Simulation summary

With GGA-PBEsol, we obtain for Fe₃RuC₄ (#146) (under biaxial strain of -2.25% in the (11-20) plane) (remark: doubtful: it includes the strain energy of another functional's geometry) a strain energy per atom of 19.76 meV/atom.